Calculated properties

GAM gives CsNbCl6 (space group R-3) (at 8 GPa) a static ε_r of 8.
PBEsol gives LiLu2NbO6 (space group R3) (on the lattice of LiSc2NbO6) a static ε_r of 16.
r²SCAN gives tetragonal BeZn₃O₄ (space group No. 121) a static ε_r of 9.
PBEsol predicts that Ga2Al3As5 (space group Cm) (remark: doubtful) has a static ε_r of 13.